compound  space group  system  method  remark  result
Hg₂CuIr  P4/mmm, No. 123  -  LAK  -  density of states within about 0.2 eV of the Fermi level 0.377 states/eV per atom; mean Fermi velocity 7.137 10⁵ m/s
NiZnTe₂  P-3m1, No. 164  lattice fixed to that of MnNiTe₂  DFT-LDA  -  density of states within about 0.2 eV of the Fermi level 0.577 states/eV per atom; mean Fermi velocity 6.157 10⁵ m/s
Re₂TiTa  P2/m, No. 10  -  DFT (PBE)  -  density of states within about 0.2 eV of the Fermi level 0.519 states/eV per atom
B2 nickel monoaluminide  Pm-3m, No. 221  ε = +3.6% along [001], all other strain components zero  DFT (PBE)  -  density of states within about 0.2 eV of the Fermi level 0.431 states/eV per atom; mean Fermi velocity 6.804 10⁵ m/s; energy relative to the unstrained cell 9.928 meV/atom; uniaxial stress, positive in tension 6.657 GPa
Al₂NiCo  P2/m, No. 10  -0.75% (010) biaxial strain  DFT (PBEsol)  -  density of states within about 0.2 eV of the Fermi level 0.718 states/eV per atom; mean Fermi velocity 3.397 10⁵ m/s; spin polarisation near the Fermi level -27.26 %; largest spin moment on one atom 0.527 μB; energy relative to the unstrained cell 1.266 meV/atom; mean in-plane stress, positive in tension -2.258 GPa
TiCrN2  P4/mmm  +2.4% biaxial strain in the (110) plane, other dimensions held  optB86b-vdW  -  density of states within about 0.2 eV of the Fermi level 0.374 states/eV per atom; mean Fermi velocity 5.141 10⁵ m/s; spin polarisation near the Fermi level -9.18 %; largest spin moment on one atom 2.394 μB
NiCdSe₂  R3m, No. 160  -  DFT (r2SCAN)  -  density of states within about 0.2 eV of the Fermi level 0.454 states/eV per atom; mean Fermi velocity 3.530 10⁵ m/s; spin polarisation near the Fermi level -31.94 %; largest spin moment on one atom 1.161 μB
Pd2CoNiSn2Si2  Pm  -  revPBE  -  density of states within about 0.2 eV of the Fermi level 0.281 states/eV per atom
ZrWGeSi3  Amm2  -  DFT (PBE)  -  density of states within about 0.2 eV of the Fermi level 0.353 states/eV per atom
TiRuSi₄  R-3m, No. 166  lattice fixed to that of RuCoSi₄  DFT (PBEsol)  -  density of states within about 0.2 eV of the Fermi level 0.502 states/eV per atom
Ga₂La  P6/mmm, No. 191  +0.5% (0001) biaxial strain  DFT (PBE)  -  density of states within about 0.2 eV of the Fermi level 0.535 states/eV per atom; mean Fermi velocity 4.696 10⁵ m/s; energy relative to the unstrained cell 0.506 meV/atom; mean in-plane stress, positive in tension 0.828 GPa
diniobium carbide  P-3m1, No. 164  lattice fixed to that of Sc₂C  DFT (PBEsol)  -  density of states within about 0.2 eV of the Fermi level 0.891 states/eV per atom; mean Fermi velocity 2.282 10⁵ m/s; elastic constant C11 58.28 GPa; elastic constant C12 -113.0 GPa; elastic constant C13 -109.5 GPa; elastic constant C33 -93.46 GPa
In₂Mn₃Re₃C₂  P-4m2, No. 115  -4.5% (001) biaxial strain  DFT (PBE)  not the ground state  density of states within about 0.2 eV of the Fermi level 0.817 states/eV per atom; spin polarisation near the Fermi level -0.38 %; largest spin moment on one atom 2.107 μB
rock salt titanium carbide  -  9 GPa  DFT (PBE)  -  density of states within about 0.2 eV of the Fermi level 0.146 states/eV per atom
W  Im-3m  -  DFT (PBE)  -  density of states within about 0.2 eV of the Fermi level 0.458 states/eV per atom; mean Fermi velocity 8.044 10⁵ m/s
VSTe  -  sheet  RPBE  doubtful  density of states within about 0.2 eV of the Fermi level 0.698 states/eV per atom; spin polarisation near the Fermi level 79.29 %